Task: estimate the ωB97X-D3(BJ) result for gaseous CrO2(NH2)2⁻ (doublet, anion of: diamidodioxochromium).
Answer: Cr partial atomic charge (Hirshfeld) 0.57 e, per-atom O Hirshfeld charge -0.49 e, Hirshfeld partial charge of each amido group -0.30 e, Hirshfeld ρ<sub>s</sub>(Cr) 0.99, Hirshfeld atomic spin population of each O -0.03 and Hirshfeld spin population of each amido (NH₂) group 0.04

Q: What does ωB97X-D3(BJ) give for gaseous CrBr2⁻ (sextet, anion of: chromium dibromide)?
A: The Cr partial atomic charge (Hirshfeld) is 0.03 e, the per-atom Br Hirshfeld charge is -0.51 e, the Hirshfeld ρ<sub>s</sub>(Cr) is 4.79 and the Hirshfeld atomic spin population of each Br is 0.10.

Task: estimate the ωB97X-D3(BJ) result for gaseous CrI2 (name: chromium diiodide).
Answer: Cr partial atomic charge (Hirshfeld) 0.46 e, per-atom I Hirshfeld charge -0.23 e, Hirshfeld ρ<sub>s</sub>(Cr) 3.96 and Hirshfeld atomic spin population of each I 0.02

Task: estimate the ωB97X-D3(BJ) result for gaseous Cr(OH) (name: hydroxochromium).
Answer: Cr partial atomic charge (Hirshfeld) 0.34 e, total Hirshfeld charge on the hydroxido ligand -0.34 e, Hirshfeld ρ<sub>s</sub>(Cr) 4.92 and Hirshfeld spin population of the OH ligand 0.07

Task: estimate the ωB97X-D3(BJ) result for gaseous CrO2Cl2⁺ (doublet, rearranged, cation of: dichlorodioxochromium).
Answer: Cr partial atomic charge (Hirshfeld) 0.83 e, algebraically smallest Hirshfeld charge of an individual oxygen atom -0.14 e, highest Hirshfeld charge on any O atom -0.11 e, algebraically smallest Hirshfeld charge of an individual chlorine atom 0.05 e, highest Hirshfeld charge on any Cl atom 0.36 e and Hirshfeld ρ<sub>s</sub>(Cr) 1.18

Task: estimate the ωB97X-D3(BJ) result for gaseous CrCl3 (name: chromium trichloride).
Answer: Cr partial atomic charge (Hirshfeld) 0.56 e, per-atom Cl Hirshfeld charge -0.19 e, Hirshfeld ρ<sub>s</sub>(Cr) 2.94 and Hirshfeld atomic spin population of each Cl 0.02

Q: What does ωB97X-D3(BJ) give for gaseous CrBr3 (name: chromium tribromide)?
A: The Cr partial atomic charge (Hirshfeld) is 0.47 e, the per-atom Br Hirshfeld charge is -0.16 e, the Hirshfeld ρ<sub>s</sub>(Cr) is 3.02 and the Hirshfeld atomic spin population of each Br is -0.01.

Q: What does ωB97X-D3(BJ) give for gaseous Cr(acac)2⁻ (quartet, anion of: bis(acetylacetonato)chromium)?
A: The Cr partial atomic charge (Hirshfeld) is 0.48 e, the least positive Hirshfeld charge on one acetylacetonato ligand is -1.03 e, the most positive Hirshfeld charge on one acetylacetonato ligand is -0.45 e, the Hirshfeld ρ<sub>s</sub>(Cr) is 3.64, the lowest Hirshfeld spin population on one acetylacetonato ligand is -0.76 and the highest Hirshfeld spin population on one acetylacetonato ligand is 0.13.